Relaxed structures from a DFT study of Si on Hf's site in a stack of monoclinic HfO2(001) between TiN(111) electrodes

They can include metastable forms and reference structures, such as a clean host or a free molecule. Learned potentials proposed many of the starting structures, and made any amorphous part.

A periodic cell (Hf71N60O144SiTi80, net moment 0.8 μB), relaxed in r2SCAN:
356
Lattice="15.3412 0 0 0 10.3626 0 -0.6477 1.15 25.4566" pbc="T T T"
Ti 14.123 2.783 0.001
Ti 6.437 5.382 0.006
Ti 4.866 7.97 0.02
Ti 9.419 0.101 0.138
Ti 0.302 0.227 0.082
Ti 6.458 0.178 0.083
Ti 1.759 2.727 0.118
Ti 4.891 2.711 0.07
Ti 7.966 2.795 0.098
Ti 9.428 5.347 0.115
Ti 0.26 5.411 0.102
Ti 1.76 7.943 0.124
Ti 7.912 7.961 0.071
N 1.869 1.006 1.145
N 11.045 1.03 1.131
N 14.095 1.06 1.137
N 3.359 3.604 1.146
N 6.414 3.645 1.145
N 12.565 3.659 1.119
N 1.851 6.188 1.122
N 4.869 6.2 1.136
N 11.038 6.211 1.103
N 14.055 6.248 1.138
N 12.545 8.837 1.103
N 4.87 1.014 1.16
N 7.946 1.05 1.229
N 0.279 3.628 1.161
N 9.505 3.61 1.172
N 7.94 6.22 1.18
N 0.249 8.815 1.15
N 3.343 8.779 1.171
N 6.419 8.783 1.179
N 9.489 8.761 1.183
Ti 3.351 1.85 2.341
Ti 12.575 1.891 2.285
Ti 1.844 4.493 2.345
Ti 4.884 4.471 2.318
Ti 11.049 4.491 2.31
Ti 14.07 4.49 2.313
Ti 3.351 7.031 2.328
Ti 9.482 7.095 2.349
Ti 12.554 7.064 2.268
Ti 1.831 9.662 2.341
Ti 4.883 9.658 2.346
Ti 11.039 9.675 2.341
Ti 14.069 9.669 2.304
Ti 0.293 1.89 2.387
Ti 6.436 1.914 2.386
Ti 9.468 1.924 2.38
Ti 7.932 4.495 2.377
Ti 0.275 7.084 2.37
Ti 6.425 7.055 2.371
Ti 7.952 9.66 2.39
N 6.413 0.167 3.597
N 9.501 0.183 3.607
N 12.55 0.188 3.562
N 1.82 2.738 3.604
N 4.884 2.756 3.596
N 7.952 2.781 3.627
N 11.034 2.776 3.58
N 14.083 2.766 3.568
N 0.286 5.337 3.587
N 3.354 5.336 3.596
N 6.415 5.345 3.604
N 9.501 5.353 3.595
N 12.557 5.368 3.556
N 1.819 7.913 3.6
N 4.885 7.921 3.592
N 7.955 7.939 3.608
N 14.074 7.95 3.562
N 11.034 7.954 3.575
N 0.28 10.515 3.589
N 3.345 10.509 3.594
Ti 4.882 1.006 4.827
Ti 7.932 1.041 4.834
Ti 14.087 1.04 4.803
Ti 11.033 1.072 4.847
Ti 0.286 3.629 4.812
Ti 3.333 3.599 4.807
Ti 12.549 3.618 4.823
Ti 4.885 6.175 4.844
Ti 7.946 6.232 4.838
Ti 14.103 6.224 4.802
Ti 11.039 6.252 4.821
Ti 0.291 8.808 4.805
Ti 3.338 8.762 4.823
Ti 6.428 8.807 4.838
Ti 12.56 8.808 4.821
Ti 1.814 1.006 4.857
Ti 6.431 3.632 4.875
Ti 9.483 3.642 4.865
Ti 1.808 6.184 4.857
Ti 9.492 8.827 4.853
N 3.328 1.836 6.005
N 0.279 1.854 6.03
N 9.488 1.915 6.032
N 12.516 1.944 6.043
N 1.831 4.433 6.04
N 11.048 4.506 6.012
N 14.098 4.48 6.003
N 0.284 7.032 6.026
N 3.364 7.028 6.041
N 6.424 7.052 6.031
N 9.528 7.102 6.002
N 12.531 7.126 6.03
N 1.818 9.61 6.03
N 4.869 9.675 6.007
N 7.936 9.698 6.045
N 11.03 9.697 6.022
N 14.098 9.66 5.998
N 6.427 1.908 6.058
N 4.922 4.5 6.08
N 7.956 4.5 6.072
Ti 4.797 2.714 7.029
Ti 14.099 2.718 7.093
Ti 9.522 5.426 7.086
Ti 12.63 5.378 7.071
Ti 7.972 7.949 7.136
Ti 14.111 7.902 7.092
Ti 4.928 7.958 7.083
Ti 6.404 10.534 7.137
Ti 9.479 10.574 7.133
Ti 12.627 10.562 7.075
Ti 1.818 2.694 7.16
Ti 7.973 2.752 7.229
Ti 0.285 5.25 7.156
Ti 3.397 5.289 7.203
Ti 1.811 7.875 7.151
Ti 0.263 10.432 7.16
Ti 3.342 10.446 7.192
Ti 11.003 2.862 7.28
Ti 6.56 5.364 7.261
Ti 11.045 8.048 7.264
O 13.969 1.064 8.43
O 3.41 3.422 8.422
O 13.956 6.243 8.433
O 8.049 6.286 8.37
O 3.379 8.573 8.408
O 6.31 8.734 8.448
O 7.947 0.907 8.579
O 0.423 3.536 8.553
O 0.43 8.702 8.556
O 6.992 3.926 8.864
O 11.193 2.883 9.302
O 11.209 8.045 9.289
Hf 4.152 1.704 9.614
Hf 9.505 7.034 9.621
Hf 9.505 1.894 9.702
Hf 4.29 6.905 9.659
Hf 2.151 4.5 9.799
Hf 2.141 9.652 9.807
Hf 15.01 2.065 9.87
Hf 12.22 4.485 9.867
Hf 15 7.24 9.865
Hf 7.263 9.705 9.95
Hf 12.22 9.653 9.865
O 5.651 5.548 10.339
O 5.561 10.824 10.332
Si 7.074 4.516 10.403
O 10.577 5.536 10.404
O 10.607 10.729 10.409
O 0.564 5.571 10.468
O 0.544 10.736 10.458
O 13.745 3.391 10.831
O 13.757 8.567 10.829
O 8.579 3.37 10.903
O 8.697 8.433 10.939
O 3.52 3.276 10.999
O 3.53 8.452 10.977
O 8.06 5.771 11.104
O 3.113 0.659 11.216
O 13.469 0.819 11.195
O 3.17 5.876 11.187
O 13.467 5.992 11.193
O 8.276 0.741 11.254
O 0.961 3.185 11.4
O 0.967 8.37 11.407
O 6.315 3.612 11.633
O 6.278 8.705 11.592
O 11.413 3.614 11.846
O 11.459 8.821 11.851
Hf 14.895 4.757 12.129
Hf 4.693 9.939 12.134
Hf 14.885 9.94 12.127
Hf 4.626 4.754 12.187
Hf 9.789 4.761 12.173
Hf 9.824 9.957 12.216
Hf 2.399 2.17 12.55
Hf 2.4 7.376 12.548
Hf 7.562 2.182 12.588
Hf 12.653 2.202 12.555
Hf 7.508 7.373 12.559
Hf 12.647 7.379 12.554
O 5.92 1.006 12.935
O 5.89 6.174 12.94
O 10.988 6.235 12.925
O 0.848 0.875 13.003
O 11.009 1.051 12.955
O 0.859 6.056 13.003
O 3.995 3.289 13.544
O 14.237 3.258 13.49
O 14.233 8.437 13.497
O 3.991 8.475 13.531
O 9.12 3.276 13.552
O 9.099 8.463 13.561
O 3.559 0.658 13.795
O 8.656 0.653 13.822
O 3.537 5.834 13.799
O 8.635 5.825 13.757
O 13.788 5.79 13.806
O 13.782 10.971 13.807
O 1.583 3.008 14.283
O 6.726 2.98 14.348
O 1.582 8.194 14.281
O 6.72 8.158 14.328
O 11.938 2.856 14.487
O 11.926 8.031 14.483
Hf -0.023 1.728 14.764
Hf 10.234 1.748 14.804
Hf 5.102 1.752 14.775
Hf -0.022 6.915 14.764
Hf 5.092 6.94 14.775
Hf 10.22 6.927 14.778
Hf 2.856 4.35 15.197
Hf 13.114 4.339 15.211
Hf 7.988 4.354 15.198
Hf 2.867 9.54 15.184
Hf 7.994 9.526 15.205
Hf 13.114 9.512 15.211
O 11.407 5.442 15.509
O 11.414 10.616 15.514
O 6.346 5.548 15.561
O 1.248 5.569 15.589
O 1.246 10.74 15.581
O 6.348 10.715 15.559
O 4.432 3.242 16.146
O 14.683 3.234 16.145
O 4.434 8.425 16.143
O 9.559 3.245 16.166
O 9.568 8.419 16.176
O 14.689 8.415 16.156
O 3.986 5.887 16.428
O 9.082 5.896 16.402
O 14.211 5.9 16.43
O 3.987 11.068 16.414
O 9.091 11.071 16.411
O 14.216 11.073 16.425
O 2.078 3.607 17
O 7.183 3.59 16.99
O 2.086 8.787 17.005
O 7.19 8.762 17.003
O 12.383 3.702 17.121
O 12.386 8.877 17.12
Hf 0.438 4.808 17.412
Hf 5.548 4.786 17.402
Hf 10.665 4.794 17.399
Hf 0.44 9.979 17.413
Hf 5.544 9.96 17.396
Hf 10.659 9.959 17.399
Hf 3.314 2.196 17.817
Hf 8.437 2.197 17.814
Hf 13.575 2.199 17.832
Hf 3.31 7.376 17.83
Hf 8.446 7.377 17.834
Hf 13.568 7.385 17.852
O 11.844 1.111 18.09
O 11.838 6.31 18.103
O 1.661 1.036 18.174
O 6.804 0.975 18.214
O 1.669 6.205 18.199
O 6.806 6.165 18.222
O -0.21 3.325 18.774
O 4.879 3.312 18.766
O 9.995 3.301 18.768
O -0.209 8.505 18.805
O 4.879 8.49 18.769
O 9.998 8.492 18.799
O 9.532 5.834 19.024
O 4.432 11.034 19.029
O 9.514 11.003 19.002
O 4.438 5.855 19.066
O 14.663 5.852 19.055
O 14.659 11.02 19.055
O 2.532 2.939 19.643
O 7.615 2.969 19.6
O 7.629 8.14 19.644
O 12.859 2.812 19.748
O 2.528 8.111 19.662
O 12.84 8.017 19.774
Hf 11.134 1.715 19.986
Hf 6.002 1.754 20.021
Hf 6.02 6.927 20.044
Hf 11.12 6.92 20.023
Hf 0.872 1.774 20.056
Hf 0.864 6.959 20.078
Hf 8.894 4.345 20.434
Hf 3.716 4.376 20.437
Hf 14.008 4.367 20.444
Hf 3.722 9.561 20.419
Hf 8.865 9.578 20.447
Hf 14.013 9.552 20.481
O 12.301 5.45 20.663
O 12.3 10.6 20.691
O 2.095 5.558 20.821
O 2.099 10.727 20.783
O 7.281 5.581 20.944
O 7.238 10.76 20.962
O 10.541 3.288 21.312
O 0.201 3.225 21.415
O 5.29 3.228 21.376
O 5.312 8.419 21.373
O 10.447 8.454 21.4
O 0.189 8.395 21.482
O 9.938 11.065 21.55
O 9.943 5.878 21.649
O 4.864 11.057 21.637
O 4.91 5.836 21.717
O -0.278 5.856 21.709
O -0.274 11.043 21.69
O 8.094 3.463 22.164
O 2.926 3.662 22.243
O 7.989 8.708 22.29
O 2.985 8.876 22.271
O 13.262 3.838 22.365
O 13.269 9.061 22.486
Hf 6.433 4.598 22.625
Hf 1.265 4.755 22.729
Hf 11.523 4.779 22.676
Hf 6.313 9.863 22.664
Hf 11.449 9.931 22.693
Hf 1.315 9.951 22.747
Hf 14.057 2.049 22.865
Hf 4.034 2.15 22.949
Hf 9.675 2.303 22.941
Hf 4.103 7.325 22.936
Hf 14.085 7.263 22.916
Hf 9.393 7.453 22.939
O 12.129 1.466 23.099
O 12.182 6.614 23.166
O 2.267 1.258 23.332
O 2.478 6.275 23.328
O 5.672 3.133 24.072
O 5.724 8.314 24.092
O -0.098 3.089 24.188
O 7.363 5.641 24.15
O 4.538 10.808 24.239
O 7.262 10.796 24.233
O 10.133 10.947 24.236
O 8.728 2.976 24.543
Ti 11.948 1.315 25.245
Ti 2.668 6.423 25.346
Ti 11.937 6.509 25.269
Ti 2.695 1.202 25.362
Ti 10.398 3.908 25.42
Ti 10.356 9.119 25.408
Ti 13.452 9.141 25.414

A periodic cell (Hf71N60O144SiTi80, net moment 0.4 μB), relaxed in r2SCAN:
356
Lattice="15.3412 0 0 0 10.3626 0 -0.6477 1.15 25.4566" pbc="T T T"
Ti 14.135 2.774 0.002
Ti 6.446 5.373 0.002
Ti 4.877 7.96 0.023
Ti 9.426 0.086 0.135
Ti 0.31 0.219 0.082
Ti 6.465 0.168 0.081
Ti 1.768 2.718 0.119
Ti 4.9 2.701 0.071
Ti 7.974 2.786 0.096
Ti 9.436 5.335 0.112
Ti 0.27 5.402 0.102
Ti 1.768 7.934 0.124
Ti 7.921 7.95 0.067
N 1.878 0.997 1.147
N 11.055 1.018 1.129
N 14.106 1.051 1.138
N 3.367 3.594 1.146
N 6.421 3.634 1.142
N 12.576 3.649 1.119
N 1.86 6.18 1.124
N 4.875 6.189 1.133
N 11.048 6.201 1.101
N 14.066 6.238 1.14
N 12.554 8.827 1.103
N 4.876 1.002 1.161
N 7.955 1.036 1.226
N 0.291 3.618 1.164
N 9.515 3.598 1.169
N 7.95 6.208 1.178
N 9.499 8.748 1.182
N 0.259 8.806 1.151
N 3.351 8.771 1.169
N 6.428 8.773 1.177
Ti 3.361 1.84 2.346
Ti 12.586 1.88 2.282
Ti 1.856 4.485 2.346
Ti 4.892 4.46 2.315
Ti 11.06 4.48 2.306
Ti 14.082 4.479 2.312
Ti 3.359 7.026 2.325
Ti 9.493 7.083 2.348
Ti 12.564 7.053 2.268
Ti 4.892 9.647 2.346
Ti 1.839 9.654 2.343
Ti 11.048 9.661 2.338
Ti 14.08 9.66 2.306
Ti 0.306 1.881 2.391
Ti 6.444 1.898 2.379
Ti 9.481 1.911 2.373
Ti 7.942 4.481 2.369
Ti 6.433 7.041 2.365
Ti 0.284 7.076 2.373
Ti 7.962 9.643 2.388
N 12.564 0.174 3.56
N 1.834 2.729 3.608
N 4.893 2.742 3.598
N 7.963 2.76 3.616
N 11.047 2.761 3.573
N 14.096 2.755 3.566
N 0.296 5.328 3.587
N 3.362 5.325 3.594
N 6.424 5.332 3.596
N 9.51 5.34 3.592
N 12.567 5.359 3.554
N 1.827 7.905 3.602
N 4.893 7.909 3.59
N 7.966 7.922 3.608
N 11.042 7.94 3.577
N 14.085 7.941 3.563
N 0.294 10.506 3.591
N 3.355 10.502 3.599
N 6.42 10.511 3.596
N 9.513 10.523 3.602
Ti 4.898 1.005 4.842
Ti 7.951 1.017 4.819
Ti 11.041 1.049 4.841
Ti 14.102 1.033 4.806
Ti 0.301 3.622 4.812
Ti 3.355 3.585 4.826
Ti 9.495 3.627 4.85
Ti 12.564 3.607 4.812
Ti 4.883 6.162 4.829
Ti 7.961 6.216 4.834
Ti 11.045 6.235 4.827
Ti 14.114 6.216 4.801
Ti 0.302 8.803 4.811
Ti 3.343 8.758 4.825
Ti 6.434 8.779 4.832
Ti 12.571 8.791 4.819
Ti 1.828 0.996 4.864
Ti 6.436 3.611 4.85
Ti 1.815 6.173 4.858
Ti 9.495 8.808 4.864
N 0.297 1.848 6.033
N 3.361 1.842 6.038
N 6.432 1.871 6.041
N 9.513 1.888 6.006
N 12.529 1.93 6.032
N 1.848 4.428 6.043
N 11.053 4.495 6.003
N 14.112 4.471 5.998
N 0.294 7.024 6.029
N 3.37 7.024 6.038
N 6.429 7.032 6.02
N 9.528 7.076 6.017
N 12.535 7.115 6.029
N 1.833 9.605 6.038
N 14.11 9.648 6.002
N 4.873 9.662 6.006
N 7.95 9.664 6.039
N 11.042 9.677 6.024
N 4.922 4.492 6.052
N 7.964 4.471 6.054
Ti 4.874 2.74 7.074
Ti 14.109 2.708 7.086
Ti 9.509 5.389 7.106
Ti 12.642 5.368 7.056
Ti 4.933 7.941 7.08
Ti 14.114 7.888 7.095
Ti 6.43 10.483 7.12
Ti 12.641 10.55 7.071
Ti 9.486 10.559 7.139
Ti 1.822 2.7 7.158
Ti 7.986 2.685 7.157
Ti 11.022 2.849 7.242
Ti 0.298 5.241 7.159
Ti 3.411 5.292 7.208
Ti 6.526 5.344 7.197
Ti 1.82 7.871 7.154
Ti 7.96 7.908 7.158
Ti 0.28 10.426 7.16
Ti 3.362 10.452 7.202
Ti 11.04 8.03 7.267
O 13.977 1.071 8.425
O 3.416 3.422 8.426
O 8.031 6.165 8.421
O 13.952 6.223 8.444
O 3.388 8.565 8.412
O 7.941 0.935 8.548
O 6.277 8.699 8.486
O 0.454 3.532 8.568
O 6.554 3.615 8.648
O 0.442 8.701 8.564
O 11.216 2.906 9.235
O 11.161 8.074 9.279
Hf 4.137 1.715 9.646
Hf 9.525 1.965 9.658
Hf 4.386 6.933 9.654
Hf 9.444 7.061 9.67
Hf 12.225 4.514 9.838
Hf 2.181 4.553 9.793
Hf 2.138 9.645 9.804
Hf 14.998 2.079 9.881
Hf 14.985 7.248 9.871
Hf 12.193 9.66 9.856
Hf 7.26 9.764 9.92
Si 6.842 4.164 10.171
O 5.786 5.469 10.309
O 5.563 0.512 10.365
O 10.645 5.603 10.389
O 10.629 10.799 10.411
O 0.601 5.604 10.481
O 0.546 10.752 10.456
O 8.395 3.599 10.587
O 13.73 3.425 10.829
O 13.744 8.593 10.825
O 8.707 8.612 10.9
O 3.479 3.298 11.005
O 3.537 8.46 10.967
O 3.104 0.672 11.218
O 8.286 0.868 11.222
O 13.473 0.854 11.194
O 3.264 5.89 11.181
O 13.495 6.021 11.199
O 8.327 6.091 11.27
O 0.933 3.19 11.406
O 0.969 8.378 11.403
O 6.166 3.387 11.506
O 6.266 8.716 11.567
O 11.309 3.565 11.736
O 11.431 8.826 11.834
Hf 14.902 4.767 12.132
Hf 9.757 4.87 12.146
Hf 4.68 9.929 12.133
Hf 14.872 9.963 12.122
Hf 4.653 4.742 12.21
Hf 9.814 10 12.187
Hf 12.609 2.249 12.52
Hf 2.402 7.374 12.538
Hf 12.639 7.403 12.55
Hf 2.376 2.186 12.551
Hf 7.492 2.151 12.62
Hf 7.53 7.435 12.556
O 5.92 6.16 12.93
O 0.837 0.885 13.006
O 5.926 0.937 13.006
O 11.019 1.052 12.971
O 0.875 6.053 13.009
O 11.017 6.213 12.959
O 9.046 3.305 13.443
O 3.983 3.288 13.546
O 14.208 3.273 13.481
O 3.986 8.473 13.524
O 14.229 8.45 13.488
O 9.099 8.501 13.558
O 13.771 0.623 13.806
O 3.539 0.663 13.799
O 8.634 0.679 13.816
O 3.549 5.831 13.795
O 13.795 5.808 13.808
O 8.654 5.854 13.838
O 1.564 3.027 14.28
O 6.664 3.023 14.328
O 1.581 8.2 14.268
O 11.885 2.93 14.433
O 6.702 8.183 14.365
O 11.912 8.07 14.462
Hf -0.043 1.739 14.759
Hf 5.068 1.748 14.799
Hf 10.226 1.764 14.785
Hf -0.026 6.93 14.763
Hf 10.215 6.942 14.799
Hf 5.095 6.952 14.775
Hf 2.842 4.362 15.201
Hf 7.97 4.374 15.181
Hf 13.101 4.358 15.205
Hf 2.848 9.543 15.184
Hf 7.98 9.542 15.215
Hf 13.102 9.532 15.205
O 11.419 5.488 15.54
O 11.414 10.664 15.527
O 1.243 5.587 15.594
O 6.338 5.565 15.574
O 1.232 10.75 15.58
O 6.35 10.753 15.595
O 9.538 3.267 16.123
O 14.667 3.25 16.136
O 4.422 8.433 16.143
O 14.676 8.431 16.148
O 4.412 3.25 16.154
O 9.555 8.436 16.179
O 3.977 5.895 16.429
O 9.079 5.906 16.432
O 14.204 5.913 16.432
O 3.971 11.073 16.419
O 9.086 11.088 16.408
O 14.206 11.088 16.426
O 2.061 3.613 16.998
O 7.166 3.593 16.982
O 2.07 8.789 17
O 7.184 8.779 17.019
O 12.358 3.689 17.098
O 12.364 8.878 17.107
Hf 0.425 4.819 17.413
Hf 5.539 4.795 17.408
Hf 10.655 4.808 17.403
Hf 0.427 9.988 17.412
Hf 5.535 9.97 17.408
Hf 10.646 9.974 17.4
Hf 3.299 2.208 17.823
Hf 8.419 2.209 17.806
Hf 13.562 2.211 17.83
Hf 3.3 7.383 17.829
Hf 8.436 7.386 17.844
Hf 13.553 7.397 17.85
O 11.842 1.108 18.1
O 11.836 6.306 18.12
O 1.653 1.039 18.176
O 6.799 0.98 18.23
O 1.662 6.209 18.202
O 6.798 6.17 18.232
O -0.222 3.332 18.77
O 4.868 3.319 18.77
O 9.979 3.306 18.752
O -0.221 8.511 18.8
O 4.869 8.495 18.772
O 9.989 8.502 18.802
O 9.527 5.842 19.039
O 4.423 11.041 19.03
O 9.503 11.012 19.002
O 4.428 5.862 19.068
O 14.654 5.86 19.056
O 14.649 11.028 19.057
O 2.518 2.95 19.641
O 7.603 2.982 19.599
O 12.841 2.832 19.738
O 2.515 8.122 19.657
O 7.619 8.146 19.655
O 12.825 8.033 19.769
Hf 11.124 1.719 19.984
Hf 5.995 1.762 20.027
Hf 11.111 6.926 20.031
Hf 0.862 1.778 20.057
Hf 6.011 6.931 20.052
Hf 0.857 6.963 20.077
Hf 3.708 4.382 20.44
Hf 8.884 4.351 20.436
Hf 14 4.372 20.445
Hf 3.713 9.566 20.421
Hf 8.853 9.587 20.452
Hf 14.005 9.556 20.482
O 12.299 5.463 20.676
O 12.296 10.613 20.699
O 2.091 5.567 20.825
O 2.092 10.735 20.786
O 7.275 5.587 20.953
O 7.229 10.771 20.973
O 10.533 3.293 21.305
O 0.192 3.229 21.413
O 5.283 3.236 21.379
O 5.302 8.426 21.377
O 10.434 8.458 21.405
O 0.183 8.399 21.478
O 4.851 11.064 21.635
O 9.934 11.067 21.55
O 4.903 5.84 21.717
O -0.282 5.857 21.71
O 9.938 5.882 21.659
O -0.279 11.045 21.693
O 8.09 3.465 22.168
O 2.916 3.659 22.241
O 7.976 8.717 22.296
O 2.973 8.874 22.268
O 13.253 3.833 22.36
O 13.261 9.056 22.48
Hf 6.426 4.602 22.631
Hf 1.258 4.758 22.732
Hf 11.517 4.782 22.679
Hf 6.296 9.873 22.674
Hf 11.443 9.93 22.693
Hf 1.308 9.954 22.749
Hf 14.051 2.049 22.868
Hf 9.673 2.305 22.938
Hf 4.096 7.328 22.938
Hf 14.089 7.265 22.919
Hf 9.371 7.455 22.939
Hf 4.029 2.155 22.952
O 12.125 1.463 23.104
O 12.194 6.605 23.179
O 2.27 1.253 23.34
O 2.476 6.271 23.331
O 5.678 3.124 24.072
O 7.373 5.638 24.149
O 5.728 8.305 24.093
O -0.095 3.082 24.188
O 4.555 10.795 24.226
O 7.271 10.791 24.236
O 10.136 10.938 24.235
O 8.735 2.965 24.545
Ti 11.954 1.306 25.248
Ti 2.674 6.413 25.347
Ti 11.949 6.499 25.273
Ti 2.705 1.195 25.367
Ti 10.406 3.899 25.419
Ti 10.361 9.108 25.408
Ti 13.462 9.133 25.416
